Computed values

| Compound | Case | Method | Remark | Result |
|---|---|---|---|---|
| SiH(CH3)3 adsorbed on Mo(110) precovered with 10.7 F per nm² | 1.12 nm² cell | rev-vdW-DF2 | this method missed its lab check on clean surfaces; the layer rearranges into a higher form than its reference, and a lower one may exist; the layer has a lower arrangement that the search missed | binding energy to the surface (negative if bound) -1.12 eV |
| Ir(hfac)(CO)2 adsorbed on Ir(111) precovered with 5.0 O per nm² | 1.61 nm² cell, hfac: hexafluoroacetylacetonate | rev-vdW-DF2 | this method missed its lab check on clean surfaces | binding energy to the surface (negative if bound) -2.40 eV; adsorption energy relative to that on the clean surface (positive = destabilized) 0.45 eV |
| Ru(CH2CHCH2)2(cod) adsorbed on Ru(0001) precovered with 7.5 NH per nm² | 1.59 nm² cell, cod: 1,5-cyclooctadiene | optB88-vdW//rev-vdW-DF2 | the same calculation in rev-vdW-DF2 missed its lab check on clean surfaces; the layer has a lower arrangement that the search missed | binding energy to the surface (negative if bound) -1.06 eV |